DFT results

At the r2SCAN+U level, ScNiCaO4 (P21) shows a formation energy per atom of -2.64 eV/atom.

According to r2SCAN, In5Ru2Mg3 (P4/mmm) has a mass density of 6.52 g/cm^3, an energy above the convex hull of competing phases of 149 meV/atom, an E_coh of 3.01 eV/atom and a density of states at the Fermi level of 0.35 per eV per atom.

At the HSE06 level, RhGa3O6 (R3) shows a calculated electronic band gap of 3.80 eV.

At the r2SCAN+rVV10 level, AuCu4PO4 (P-1) (remark: the magnetic order is undecided) shows a largest local moment of 0.45 μ_B, a μ_0M_s of 0.00 T, an absolute value of the spin polarization at EF of 0.00 % and an energy of the lowest non-ferromagnetic order relative to the ferromagnetic state of -3 meV per magnetic atom.

At the r2SCAN level, Sc4CS3 (C2/c) shows a volume per atom of 16.5 Å³ per atom.

According to r2SCAN, In2Ni (Fm-3m) has a bulk modulus B of 93 GPa.

At the r2SCAN+rVV10 level, RuNi3Sb3 (Cc) shows a mass density of 9.40 g/cm^3, an energy above the convex hull of competing phases of 59 meV/atom, an E_coh of 4.43 eV/atom and a density of states at the Fermi level of 0.60 per eV per atom.

At the r2SCAN level, Pt4Co3Sb (P4/mmm) shows a net spin moment of 0.83 μB/atom.